Formula & Symmetry & Functional & Result & measured \\
\hline
radium strontium iodide RaSr$_2$I$_6$ & P31m & a fit to the RPA's screening (on r2SCAN's bands) & screening wavenumber 1.18 Å⁻¹ & - \\
neptunium trifluoride & P6$_3$/mmc & r2SCAN+rVV10 & ΔE$_f$ -4.15 eV/atom & - \\
mercury(II) bromide iodide & P2$_1$2$_1$2$_1$ & r2SCAN+rVV10 & ΔE$_f$ -0.43 eV/atom & - \\
LiVI3 & R3c & r2SCAN+U+rVV10 & ρ 4.91 g/cm^3; energy above the lowest-energy combination of other phases 58 meV per atom & - \\
Li2BeSiO4 & Pc & hybrid DFT (HSE06) & computed minimum direct band gap 8.32 eV; ρ 2.72 g/cm^3; energy above the lowest-energy combination of other phases -34 meV per atom & density = 2.688 g/cm³ (liberite) \\
Lu$_6$AgC$_2$Bi & Fm$\bar{3}$m & DFT (r2SCAN) & volume 21.4 Å³ per atom & - \\
rutile FeF2 & P42/mnm & hybrid DFT (HSE06) & ΔE$_f$ -2.60 eV/atom & formation enthalpy = -706 kJ/mol (298 K) \\
LiBiF4 & I41/a & r2SCAN+U & computed minimum direct band gap 5.63 eV & - \\
monoclinic aluminum niobate & C2/m & r2SCANh & ΔE$_f$ -3.11 eV/atom & - \\
CaGdMg$_6$ intermetallic & Fm$\bar{3}$m & DFT (r2SCAN) & bulk modulus K 36 GPa & - \\
calcium magnesium manganese oxide CaMg$_3$Mn$_4$O$_{12}$ & Im$\bar{3}$ & r2SCAN+U & computed minimum direct band gap 1.78 eV & - \\
lithium lanthanum technetium oxide LiLaTc$_2$O$_6$ & Pmc2$_1$ & DFT (r2SCAN) & volume 11.8 Å³ per atom & - \\
Li$_2$GeN$_2$ & P$\bar{3}$m1 & a learned potential, on a structure that the potential relaxed and DFT didn't & MLIP-relaxed volume (no DFT relaxation) 8.42 Å³ per atom; energy of formation ΔE$_f$ from a machine-learned interatomic potential at the geometry optimized with that potential rather than DFT -0.343 eV/atom; ΔE$_{MLIP}$ vs. competing phases (MLIP-relaxed, not DFT-relaxed) 208 meV per atom & - \\
CrAsO4 & Cmmm & r2SCAN+U+rVV10 & computed E$_g$ 1.71 eV & - \\
potassium sodium manganese oxide K$_3$Na$_2$Mn$_5$O$_{10}$ & Pmmn & r2SCAN+U+rVV10 & ΔE$_f$ -1.99 eV/atom & - \\
CeRu₃Ga₂ & P6/mmm & DFT (r2SCAN) & magnetic moment per atom 0.24 μB per atom & - \\